r²SCAN+rVV10 gives the cubic CdSe(110)/MgB7(011) interface a work of interfacial separation of 1.39 J m-2, a minimum atom–atom distance between film and substrate of 2.13 Å and an interfacial dipole energy of -0.929 eV.
r²SCAN+rVV10 gives the CaF2(110)/MgTiO3(01-12) interface a work of interfacial separation of 1.02 J m-2, a minimum atom–atom distance between film and substrate of 1.99 Å and an interfacial dipole energy of -1.11 eV.